First-principles data

Within DFT (PBE), neutral interstitial S in Cd3Hg2S4Se (Cm) (30-atom supercell) is found to have a maximum change in position of a host atom of 1.529 angstrom.
Neutral O in an interstitial position in rock-salt HfN (Fm-3m) (32-atom supercell) was studied in DFT (PBE), where its maximum change in position of a host atom equals 0.293 angstrom.